| Formula | Symmetry | Case | Theory | Result |
|---|---|---|---|---|
| VSi4C5 | Imm2 | on the lattice of NbSi4C5 | PBEsol | average nearest-neighbor distance 1.913 Å; ⟨d⟩ from the V site to its 4 NNs 1.989 Å |
| bismuth bromide (BiBr) | C2/m | on the lattice of BiI | r2SCAN+D3(BJ) | average nearest-neighbor distance 2.969 Å; ⟨d⟩ from the Br site to its 2 NNs 2.949 Å |